First-principles data

amorphous oxide with a metal composition of In:Ga:Zn = 5:1:6, O atom (bonded to 2 In and 2 Zn at 1.96 to 2.30 Å), defect-free, melt-quenched sample 6 by r²SCAN with semicore states (remark: such values missed their lab check; a learned potential made the glass) => ¹⁷O quadrupolar coupling constant C_Q -3.40 MHz
a-In-Ga-O (cation ratio In:Ga = 1:1), O atom (bonded to 2 In and 2 Ga; 3.03 Å from the defect) at an O vacancy (charge +2; the missing O was bonded to 3 Ga; nearest metals Ga at 2.2 Å, Ga at 2.2 Å, Ga at 2.8 Å, Ga at 2.9 Å and Ga at 3.5 Å) by LAK on r²SCAN geometries (remark: such values missed their lab check; a learned potential made the glass) => ¹⁷O quadrupolar coupling constant C_Q 3.15 MHz
amorphous oxide with a metal composition of In:Ga:Zn = 1:1:4, O atom (bonded to 1 In and 4 Zn; to 1 In and 3 Zn without the defect; 3.00 Å from the defect) at interstitial H (charge -1; as H on metal; nearest metals Zn at 1.8 Å, Ga at 1.8 Å, Zn at 2.2 Å, Zn at 2.5 Å and Zn at 2.7 Å) by r2SCAN (remark: such values missed their lab check; a learned potential made the glass; usually not the lowest form at this charge) => ¹⁷O quadrupolar coupling constant C_Q -2.89 MHz, EFG asymmetry parameter η 0.41
amorphous oxide with a metal composition of In:Ga:Zn = 1:1:2, O atom (bonded to 2 Ga and 1 Zn; 2.83 Å from the defect) at interstitial H (charge -1; as H on metal; nearest metals Zn at 1.6 Å, Zn at 1.9 Å, Ga at 2.5 Å, Zn at 2.6 Å and Ga at 3.0 Å) by HSE06 on r²SCAN geometries (remark: such values missed their lab check; a learned potential made the glass; usually not the lowest form at this charge) => ¹⁷O quadrupolar coupling constant C_Q 4.22 MHz
Ga2O3 with an amorphous structure, O atom (bonded to 3 Ga at 1.83 to 1.94 Å), defect-free, melt-quenched sample 6 by r²SCAN with semicore states (remark: such values missed their lab check; a learned potential made the glass) => ¹⁷O quadrupolar coupling constant C_Q 5.63 MHz
amorphous oxide with a metal composition of In:Ga:Zn = 2:1:1, O atom (bonded to 2 In and 1 Ga; 3.70 Å from the defect) at interstitial H (charge -1; as H on metal; nearest metals In at 1.8 Å, In at 1.9 Å, Zn at 2.7 Å, Zn at 3.0 Å and In at 3.2 Å) by LAK on r²SCAN geometries (remark: such values missed their lab check; a learned potential made the glass; usually not the lowest form at this charge) => ¹⁷O quadrupolar coupling constant C_Q 3.34 MHz
amorphous oxide with a metal composition of In:Ga:Zn = 1:4:1, O atom (bonded to 2 In and 1 Ga; to 2 In, 1 Ga and 1 Zn without the defect; 2.20 Å from the defect) at interstitial H (charge -1; as a hydroxyl; nearest metals Zn at 2.3 Å, Ga at 2.3 Å, In at 2.5 Å, Ga at 2.8 Å and Ga at 3.0 Å) by HSE06 on r²SCAN geometries (remark: such values missed their lab check; a learned potential made the glass; metals trap two of the electrons, and in HSE06 such forms are almost never as stable as charge +1) => ¹⁷O quadrupolar coupling constant C_Q 5.06 MHz
amorphous In-Ga oxide (In:Ga = 1:2), O atom (neighbours Ga at 1.78 Å (which has 4 O), Ga at 1.79 Å (4 O); 3.12 Å from the defect) at an O vacancy (charge +2; the missing O was bonded to 2 In and 1 Ga; nearest metals In at 2.2 Å, In at 2.3 Å, Ga at 2.8 Å, Ga at 3.3 Å and Ga at 3.5 Å) by HSE06 on r²SCAN geometries (remark: such values missed their lab check; a learned potential made the glass; includes a lasting rearrangement of the glass) => ¹⁷O quadrupolar coupling constant C_Q -5.99 MHz, EFG asymmetry parameter η 0.64
amorphous oxide with a metal composition of In:Ga:Zn = 10:1:1, O atom (bonded to 4 In at 2.13 to 2.28 Å) (the higher in coupling of 2 such), defect-free, melt-quenched sample 6 by LAK on r²SCAN geometries (remark: such values missed their lab check; a learned potential made the glass) => ¹⁷O quadrupolar coupling constant C_Q 1.29 MHz
amorphous In-Zn oxide (In:Zn = 2:1), O atom (bonded to 4 In; 2.76 Å from the defect) (the higher in coupling of 2 such) at an O vacancy (charge +2; the missing O was bonded to 4 In; nearest metals In at 2.3 Å, In at 2.4 Å, In at 2.5 Å, In at 2.8 Å and Zn at 3.4 Å) by LAK on r²SCAN geometries (remark: such values missed their lab check; a learned potential made the glass) => ¹⁷O quadrupolar coupling constant C_Q -1.50 MHz
a-Ga-Zn-O (cation ratio Ga:Zn = 5:1), O atom (bonded to 2 Ga and 1 Zn; 3.39 Å from the defect) at interstitial H (charge -1; as H on metal; nearest metals Ga at 1.6 Å, Zn at 1.9 Å, Ga at 3.0 Å, Ga at 3.2 Å and Ga at 3.2 Å) by HSE06 on r²SCAN geometries (remark: such values missed their lab check; a learned potential made the glass; usually not the lowest form at this charge) => ¹⁷O quadrupolar coupling constant C_Q 6.09 MHz
amorphous In-Ga oxide (In:Ga = 2:1), O atom (neighbours Ga at 1.83 Å (which has 4 O), In at 2.10 Å (6 O), In at 2.40 Å (5 O); 2.37 Å from the defect) at interstitial H (charge -1; as H on metal; nearest metals In at 1.9 Å, In at 2.0 Å, In at 2.3 Å, Ga at 3.2 Å and In at 3.3 Å) by LAK on r²SCAN geometries (remark: such values missed their lab check; a learned potential made the glass; usually not the lowest form at this charge) => ¹⁷O quadrupolar coupling constant C_Q 4.50 MHz, EFG asymmetry parameter η 0.61